AlAgPtRh in F-43m was studied in r²SCAN+SOC, where its N(E) within ~0.2 eV of EF equals 0.597 states/eV per atom and its average vF equals 4.151 10⁵ m/s.
Within DFT (LDA), PdPt5 in P4/mmm is found to have a N(E) within ~0.2 eV of EF of 1.779 states/eV per atom.
Within DFT (LDA), Y2RePt3Si4 in P-4m2 (+1.5% biaxial strain in the (001) plane) is found to have a N(E) within ~0.2 eV of EF of 0.371 states/eV per atom.
CoPt3V4 in P4/mmm was studied in DFT-PBEsol, where its N(E) within ~0.2 eV of EF equals 1.400 states/eV per atom.
Within AM05, Y5PAs4 in Immm is found to have a N(E) within ~0.2 eV of EF of 0.112 states/eV per atom.
PbGe9 in I-4m2 (ε_biax = -0.5% in the (100) plane) was studied in DFT (LDA), where its N(E) within ~0.2 eV of EF equals 0.076 states/eV per atom.
Au2Pt3Ti in Cmmm was studied in DFT-PBEsol, where its N(E) within ~0.2 eV of EF equals 0.481 states/eV per atom.
ZnIrLaCa in Amm2 ([001] axis strained uniaxially by -1.5%) was studied in TM, where its N(E) within ~0.2 eV of EF equals 0.664 states/eV per atom and its average vF equals 3.602 10⁵ m/s.